DFT results

r²SCAN+rVV10 gives an inhibitor layer of methoxytrimethylsilane (bound by SiMe3(OMe) + H* → SiC3H9* + CH4O) on amorphous Al$_{2}$O$_{3}$ with 7.2 OH/nm² (inhibitor coverage 0.9 nm⁻² (molecules), 1.11 nm² cell) (remark: one patch of a glass that a learned potential made; sensitive to the site; the slab has a lower form; this layer may not form) a fraction of the surface covered by the molecules' van der Waals spheres of 0.27, a diameter of the widest opening of 8.0 Å and a mean height of the molecules' top atoms above the surface of 3.9 Å.
HSE06 on r²SCAN geometries predicts that an O atom (bonded to 4 In; 3.86 Å from the defect) at an O vacancy (charge 0; the missing O was bonded to 2 In and 2 Zn; nearest metals In at 1.7 Å, Zn at 2.2 Å, In at 2.4 Å, Zn at 2.6 Å and Zn at 3.3 Å) in amorphous In-Zn-O with In:Zn = 2:1 (remark: such values missed their lab check; a learned potential made the glass) has a quadrupole coupling C_Q of ¹⁷O of 3.71 MHz.
ωB97X-D3(BJ) gives the gas-phase reaction HfI4 + Si(OH)(NH2)3 → Hf(OSi(NH2)3)I3 + HI (second reactant: a molecular model of a silanol on nitride; surface modeled: silicon nitride) (remark: the new group bends back onto the metal, which a surface may not allow) a Hf-O distance (new bond in the first product) of 1.94 Å, a Hf-O Mayer bond order (new bond in the first product) of 1.09 and a Hirshfeld charge on the Hf in the first product of 0.52 e.
ωB97X-D3(BJ) gives gaseous PdO2⁻ (doublet, anion of: palladium dioxide) (remark: a ground state's spin is unsure) a zero-point energy of 0.092 eV.
LAK on r²SCAN geometries predicts that an In atom (with a share of the trapped electrons; neighbours O at 2.15, 2.16, 2.21, 2.34 and 2.50 Å; nearest metal In at 3.04 Å; 3.4 Å from the defect) at an O vacancy holding one H (charge -1; as H on metal; the missing O was bonded to 1 In, 1 Ga and 1 Zn; nearest metals Ga at 1.8 Å, Zn at 2.1 Å, In at 2.3 Å, Zn at 2.9 Å and Zn at 3.2 Å) in amorphous InGaZnO4 of low density (5.24 g/cm³) (remark: such values missed their lab check, which had only other elements; a learned potential made the glass; it may ionize in a larger cell; metals trap two of the electrons, and in HSE06 such forms are almost never as stable as charge +1; the sign means little, as η is near 1) has a quadrupole coupling C_Q of ¹¹⁵In of 159 MHz and a field-gradient asymmetry η of 0.88.
r²SCAN with HSE06 band edges gives a Li interstitial defect (Li$_{i}$) in cubic AlAs (remark: a lower state may be missing) a highest stable charge of 1 e and a lowest stable charge of 0.00 e.
G0W0 from r²SCAN + r²SCAN+rVV10 relaxation energies gives substitutional Ru on the W site (Ru$_{W}$) in 2H-Se$_{2}$W (remark: less sure for a partly filled d or f shell; a lower state may be missing; not converged with the cell's size; not checked against measurements) a transition level above valence band (0/-1) of 1.32 eV.
RPBE//rev-vdW-DF2 gives the Mo(110) surface reaction step Al(CH$_{3}$)$_{2}$(s) + MoO$_{2}$Cl$_{2}$(s) → Al(CH$_{3}$)$_{2}$Cl(s) + MoO$_{2}$Cl(s), with (s) denoting an adsorbed surface species (remark: only an estimate, as no saddle converged) an activation barrier from the separately adsorbed reactants of 0.43 eV.
PBE0-D3(BJ)//ωB97X-D3(BJ) gives the gas-phase dissociative ionization e⁻ + AlMe3(NCMe) → AlMe2(NCMe)⁺ + CH3 + 2 e⁻ (NCMe: acetonitrile) (remark: not checked against measurements) a thermochemical threshold energy at 0 K of 8.09 eV.
r²SCAN+rVV10 predicts that the reaction aniline → NHPh* + H* (by N-H scission) on clean Ir(111) (supercell area of 1.02 nm²) (remark: not checked against measurements) has a reaction energy (from the separated reactants to the adsorbed products) of -2.31 eV.
r²SCAN+SOC gives calcium palladium silicide (CaPdSi) [P2$_{1}$/c] (r²SCAN meta-GGA geometry, axes labelled c, a, b from longest to shortest) a product ρλ of resistivity and mean free path (constant mean free path, from the conductivity's mean over directions) of 26.8 ×10⁻¹⁶ Ω m².
DD-PBE0 on HSE06 geometries gives Ni on Si's site in diamond cubic Si [Fd-3m] (charge +1, spin 1/2, about C3v symmetry, nucleus: Si with 4 Si at 2.35 to 2.36 Å, 5.87 Å from the atom with the most spin, mean of 3 alike) (remark: sensitive to the k-mesh) a net spin on the atom (in its Voronoi cell) of 0.027 electrons.
ωB97M-V/SMD//B3LYP-D4 gives the reaction of the H$_{2}$PO$_{4}$⁻ anion with Si(OH)$_{2}$F–OSiH$_{3}$ (model compound for SiO$_{2}$) that cleaves the Si–O linkage in water (3 additional explicit water molecules, 1 M etchant, associative mechanism) (remark: this method missed its lab check) an electronic energy of the product complex relative to the separated reactants of -52.0 kJ/mol.
r²SCAN+rVV10 predicts that polar orthorhombic (Pca21) ZrO2 with Gd on 3.12% of the cation sites and Ta on 3.12% of the cation sites (stress-free, one quasi-random Zr30GdTaO64 cell, lowest unconstrained path found for polarization reversal in 32 formula units) (remark: 4f levels left out) has a volume per cation site (at the transition state) of 34.04 Å³ and a calculated band gap (at the transition state) of 4.40 eV.
ωB97M-V//ωB97X-D3(BJ) predicts that the gas-phase dissociative ionization e⁻ + SiPhF3 → SiF3⁺ + Ph + 2 e⁻ (remark: not checked against measurements) has a thermochemical threshold energy at 0 K of 13.78 eV.
LAK on r²SCAN geometries gives an In atom (bonded to 6 O at 2.11 to 2.24 Å) in amorphous indium gallium zinc oxide with an atomic ratio of In:Ga:Zn = 4:1:1 (pristine structure from quench run 1) (remark: such values missed their lab check, which had only other elements; a learned potential made the glass) a quadrupole coupling C_Q of ¹¹⁵In of 125 MHz.